Formula & Symmetry & Method & Remark & Formation energy [eV/atom] \\
\hline
Ti$_{3}$Zn & P6$_{3}$/mmc, No. 194 & PET-OMat-S (machine-learned potential) & - & -0.10 \\
MgZn$_{4}$S$_{4}$Se & R3m, No. 160 & r2SCAN & - & -1.09 \\
Ag$_{2}$TaAsO$_{6}$ & P$\bar{1}$, No. 2 & SevenNet-l3i5 (machine-learned potential) & - & -1.43 \\
Cs$_{2}$Sb$_{2}$STe$_{2}$Se & P1, No. 1 & optB86b-vdW & doubtful: it includes the strain energy of another functional's geometry & -0.62 \\
ZnScSe$_{2}$ & R$\bar{3}$m, No. 166 & LDA & - & -1.04 \\
SrMg$_{2}$Sb$_{2}$O$_{8}$ & R$\bar{3}$, No. 148 & HSE06 & doubtful: it includes the strain energy of another functional's geometry & -2.00 \\
RhLiCu$_{4}$ & F$\bar{4}$3m, No. 216 & optB86b-vdW & - & 0.05 \\
Ir$_{4}$Sn$_{3}$Pb$_{5}$ & P$\bar{4}$3m, No. 215 & PET-MAD-S 1.6 (machine-learned potential) & - & -0.05 \\